Simulation summary

crystal, space group, method, remark, magnetization M [μB per atom]
Li2MgPt3O8, R-3m, r²SCAN, -, 0.00
GdRu5Si3B, P4/nmm, r²SCAN, -, 0.60
HfZrI4, P2/m, GGA-PBE, -, 0.00
RbTiCuAs2, I-4m2, r²SCAN, -, 0.00
TaVW2B6, I41md, r²SCAN, -, 0.00
BaCdO2, P63/mmc, r²SCAN, -, 0.00
CaMn3Al4O12, Im-3, r²SCAN+U, -, 0.55
La2BiO3Br3, C2/m, r²SCAN, -, 0.00
CuSi2P3, Imm2, r²SCAN, -, 0.00
ErPdGe, Imm2, GGA-PBE, 4f moments left out, 0.00
Ti2Te, C2/m, GGA-PBEsol, -, 0.00
NiMnSbO6, Cmmm, r²SCAN, -, 0.44
CsCaCu3F12, R-3m, r²SCAN, -, 0.00
Ca3Pt2Sn3, P-62m, r²SCAN, -, 0.00
NaCaGaH6, F-43m, r²SCAN, -, 0.00
Nb2Mn4FeB2, Pmmn, r²SCAN, -, 0.00